DFT results

rVV10 run on Tl₃InH₄S₄ (P1, No. 1) finished: mean bond length at the Tl site for 4-fold coordination = 2.737 Å
r²SCAN run on KTlIn₂F₄ (Pm, No. 6) finished: mean bond length at the Tl site for 4-fold coordination = 2.750 Å, mean bond length at the In site for 4-fold coordination = 2.351 Å